Calculated properties

rev-vdW-DF2 gives Si3H8* on Ni/Si-terminated NiSi(111) with 1.9 EtCp/nm² (1.54 nm² surface supercell) (remark: this method missed its lab check on clean surfaces) an adsorption energy ΔE_ads (exothermic negative) of -0.63 eV.
ωB97M-V//r2SCAN+rVV10 gives SiHMe3 adsorbed on Ge(100)-(2×1), with one OH and one H on each dimer, and every OH on the same side of the row (molecular adsorption, coverage 0.78 nm⁻²) (remark: not checked against measurements; at best metastable, as a reacted form is lower in r2SCAN+rVV10) an adsorbate binding energy Eb (more negative = stronger binding) of -0.43 eV.
rev-vdW-DF2 predicts that Ni(EtCp)2 adsorbed on Al/Ni-terminated NiAl(110) precovered with 21.9 Ni per nm² (1.64 nm² surface supercell) (remark: this method missed its lab check on clean surfaces; the program warned about an electronic state) has an adsorption energy ΔE_ads (exothermic negative) of -2.40 eV.
optB88-vdW//rev-vdW-DF2 predicts that SiH3N(CH3)2 adsorbed on Si-terminated tetragonal MoSi2(112) precovered with 2.4 (CH3)3CN per nm² (1.65 nm² surface supercell) (remark: the same calculation in rev-vdW-DF2 missed its lab check on clean surfaces) has an adsorption energy ΔE_ads (exothermic negative) of -0.52 eV.
ωB97M-V//r2SCAN+rVV10 gives Si2Cl6/GaAs(110), clean surface (molecular adsorption, coverage 0.74 nm⁻²) (remark: the same calculation in r2SCAN+rVV10 missed its lab check; at best metastable, as a reacted form is lower in r2SCAN+rVV10) an adsorbate binding energy Eb (more negative = stronger binding) of -0.79 eV.
RPBE-D3//r2SCAN+rVV10 gives B2H6-adsorbed hydroxylated bixbyite In2O3 (111) surface, 3.4 bridging OH groups/nm² (molecular adsorption, coverage 0.56 nm⁻²) (remark: not checked against measurements; at best metastable, as a reacted form is lower in r2SCAN+rVV10) an adsorbate binding energy Eb (more negative = stronger binding) of -0.32 eV.
rev-vdW-DF2 gives CH3* on Al/Ir-terminated IrAl(110) precovered with 3.9 Al*/nm² (1.02 nm² surface supercell) (remark: this method missed its lab check on clean surfaces) an adsorption energy ΔE_ads (exothermic negative) of -2.94 eV and a shift in adsorption energy vs. the clean surface (positive if weaker) of -0.90 eV.
optB88-vdW//rev-vdW-DF2 predicts that RuCl2(CO)3 on Al-terminated RuAl(100) with 3.7 preadsorbed C2H5 per nm² (1.07 nm² surface supercell) (remark: the same calculation in rev-vdW-DF2 missed its lab check on clean surfaces; the layer rearranges into a higher form than its reference, and a lower one may exist) has an adsorption energy ΔE_ads (exothermic negative) of -3.73 eV.
optB88-vdW//rev-vdW-DF2 gives C2H2* on Al/Rh-terminated RhAl(110) precovered with 15.8 Al*/nm² (1.01 nm² surface supercell) (remark: the same calculation in rev-vdW-DF2 missed its lab check on clean surfaces; the surface itself rearranges) an adsorption energy ΔE_ads (exothermic negative) of -2.01 eV and a shift in adsorption energy vs. the clean surface (positive if weaker) of 0.24 eV.
rev-vdW-DF2//r2SCAN+rVV10 gives B2H6 on chlorinated monoclinic HfO2(-111) with 2.3 terminal and 6.9 bridging Cl per nm² (molecular adsorption, coverage 0.76 nm⁻²) (remark: not checked against measurements) an adsorbate binding energy Eb (more negative = stronger binding) of -0.23 eV.
RPBE-D3//r2SCAN+rVV10 predicts that HNMe2 adsorbed on hydroxylated MgO(111), with 13.1 bridging OH per nm² (molecular adsorption, coverage 1.09 nm⁻²) (remark: not checked against measurements) has an adsorbate binding energy Eb (more negative = stronger binding) of -0.55 eV.
RPBE//rev-vdW-DF2 gives Ru(dmpd)2 adsorbed on Ru(0001) precovered with 1.3 dmpd per nm² (1.59 nm² cell, dmpd: 2,4-dimethylpentadienyl) (remark: the same calculation in rev-vdW-DF2 missed its lab check on clean surfaces) an adsorption energy ΔE_ads (exothermic negative) of 1.71 eV and a shift in adsorption energy vs. the clean surface (positive if weaker) of 0.76 eV.